DFT results

purple plague (AuAl2) (Fm-3m) (at 10 GPa) was studied in r2SCAN meta-GGA, where its room-temperature resistivity equals 5.2 micro-ohm cm. As measured, AuAl2 (face-centred cubic, Fm-3m) at ambient pressure has a resistivity of 7.9 μΩ cm.